First-principles data

HSE06 predicts that a Si vacancy near the SiO₂/Si(110) interface (6.7 Å into the Si from interface 1, at a site bonded to 4 Si) (remark: one site in one model; this method missed its lab check) has a Fermi-contact term A_iso for Si-29, atom of highest spin density, q = +1 of -234.0 MHz.
HSE06 predicts that V_O near the interfaces of SiO₂ on the two polar faces of 4H-SiC (3.1 Å inside the amorphous SiO₂ layer from interface 1, which it forms with the Si face ((0001)) of 4H-SiC, at a site with 2 bonds to Si) (remark: one site in one model; this method missed its lab check) has a Fermi-contact term A_iso for Si-29, atom of highest spin density, q = +1 of -1186.4 MHz.